Calculated properties

Task: estimate the ωB97M-V/SMD//B3LYP-D4 with no outer waters result for aqueous [Y(C2H6O7P2)(H2O)7]⁺ (capped square antiprismatic, singlet, ligand bound by 2 phosphoryl O, protonated at alcohol O and phosphoryl O ×2; ligand, in any protonation state: 1-hydroxyethane-1,1-diphosphonate).
Answer: lowest Wiberg bond order from Y to the ligand's phosphoryl O 0.37, highest Wiberg bond order from Y to the ligand's phosphoryl O 0.43, lowest Wiberg bond order from Y to water 0.22 and highest Wiberg bond order from Y to water 0.29